Computed values

Sr2ZrO4 (Pbam), at 300 K / r2SCAN meta-GGA / a-axis κ$_{ph}$ within one 100 nm crystallite 3.5 W/m·K / κ$_L$ ∥ b (within one 100 nm grain) 3.4 W/m·K / lattice thermal conductivity along the c axis within a single 100 nm grain 6.9 W/m·K
orthorhombic Al$_4$SnS$_7$ (Pmn2$_1$, orthorhombic), temperature: 600 K / r2SCAN meta-GGA / a-axis κ$_{ph}$ within one 100 nm crystallite 1.0 W/m·K / κ$_L$ ∥ b (within one 100 nm grain) 1.2 W/m·K / lattice thermal conductivity along the c axis within a single 100 nm grain 1.6 W/m·K
orthorhombic Zr$_2$Se (Pnnm, orthorhombic), temperature: 300 K / r2SCAN meta-GGA (remark: metallic, and in good metals electrons carry most of the heat; the lattice part leaves out scattering by electrons, so may be too high) / a-axis κ$_{ph}$ within one 100 nm crystallite 2.6 W/m·K / κ$_L$ ∥ b (within one 100 nm grain) 2.9 W/m·K / lattice thermal conductivity along the c axis within a single 100 nm grain 6.5 W/m·K
rhombohedral ordered Ga$_{0.5}$Al$_{0.5}$O (R$\bar{3}$m, rhombohedral), temperature: 300 K / r2SCAN meta-GGA (remark: These force constants put the top of the spectrum at 736 cm⁻¹, where frozen waves give 822, so the fit is doubtful) / a-axis κ$_{ph}$ within one 100 nm crystallite 31 W/m·K / κ$_L$ ∥ b (within one 100 nm grain) 31 W/m·K / lattice thermal conductivity along the c axis within a single 100 nm grain 7.0 W/m·K
tetragonal ordered PtSe$_{0.25}$S$_{0.75}$ (P$\bar{4}$m2, tetragonal), temperature: 600 K / r2SCAN meta-GGA / a-axis κ$_{ph}$ within one 100 nm crystallite 12 W/m·K / κ$_L$ ∥ b (within one 100 nm grain) 12 W/m·K / lattice thermal conductivity along the c axis within a single 100 nm grain 8.4 W/m·K
orthorhombic ordered BaTe$_{0.2}$Se$_{0.8}$ (Immm, orthorhombic), temperature: 600 K / r2SCAN+rVV10 / a-axis κ$_{ph}$ within one 100 nm crystallite 1.9 W/m·K / κ$_L$ ∥ b (within one 100 nm grain) 1.9 W/m·K / lattice thermal conductivity along the c axis within a single 100 nm grain 1.5 W/m·K
trigonal Sr$_3$Ga$_3$Ge$_2$TaO$_{14}$ (P321, trigonal), temperature: 300 K / r2SCAN meta-GGA / a-axis κ$_{ph}$ within one 100 nm crystallite 1.3 W/m·K / κ$_L$ ∥ b (within one 100 nm grain) 1.3 W/m·K / lattice thermal conductivity along the c axis within a single 100 nm grain 1.9 W/m·K
monoclinic barium triselenide (Pc, monoclinic), temperature: 300 K / r2SCAN+rVV10 / a-axis κ$_{ph}$ within one 100 nm crystallite 0.46 W/m·K / κ$_L$ ∥ b (within one 100 nm grain) 0.42 W/m·K / lattice thermal conductivity along the c axis within a single 100 nm grain 0.42 W/m·K